Computed values

| Compound | Case | Functional | Remark | Result |
|---|---|---|---|---|
| baddeleyite-type hafnium oxide | hafnium-site zirconium paired with hafnium-site niobium, charge +1, atom: Nb with 7 O at 1.92 to 2.25 Å, part of the defect | PBEsol ΔSCF on r2SCAN geometries | such values missed their lab check, which had only other elements | core-level Nb 3d binding-energy shift (relative to Nb on Hf's site at charge +1) -0.01 eV |
| ZnBr2 (CdI2 type) on ZrS2 as a parallel bilayer in the laterally shifted AbC BcA stacking | stacking order: bottom → top, anions: uppercase, in-plane lattices: strained to match | rev-vdW-DF2 | not checked against measurements | electrostatic potential step (vacuum above minus below) 58.2 mV; interlayer shear mode of rigid layers 12.9 cm-1; interlayer breathing mode of rigid layers 33.6 cm-1 |
| TiO2(101) (anatase, clean surface) | Ti atom (bonded to 4 Cl, and to 2 O of the surface) of intact adsorbed TiCl4, θ = 0.86 nm⁻² | PBEsol ΔSCF on r2SCAN+rVV10 geometries | not checked against measurements; less sure for a transition metal in a compound | core-level Ti 2p3/2 binding-energy shift (relative to Ti bonded to 4 Cl in gaseous TiCl4) -1.61 eV |
| h-BN (monolayer, free-standing), defect: Ru_B | - | rev-vdW-DF2 | such values missed their lab check | transition level above valence band (+1/0) 0.06 eV; transition level relative to the vacuum level (+1/0) -5.92 eV; transition level above valence band (0/-1) 3.18 eV; transition level relative to the vacuum level (0/-1) -2.79 eV |